{"compound": "hydroxylated monoclinic HfO2(001), with 7.6 bridging OH per nm²", "system": "recoil ejection of Hf from the surface, kick along the outward normal to the Hf atom, which has 6 Hf-O bonds to the surface and lies 1.70 Å below the highest atom, 1.06 nm² cell at 0 K", "method": "r2SCAN molecular dynamics", "remark": "not checked against measurements; may be off, as the trajectory didn't conserve energy well; it passes close to another atom; from the kinematics of one elastic head-on hit from behind, so not a sputtering threshold", "minimum He ion energy needed to transfer the threshold recoil energy [eV]": 143, "minimum Ne ion energy needed to transfer the threshold recoil energy [eV]": 33.6, "minimum Ar ion energy needed to transfer the threshold recoil energy [eV]": 20.5, "minimum Kr ion energy needed to transfer the threshold recoil energy [eV]": 14.1, "minimum Xe ion energy needed to transfer the threshold recoil energy [eV]": 12.5, "electron energy Ee required to produce the threshold recoil in a head-on elastic collision [keV]": 620}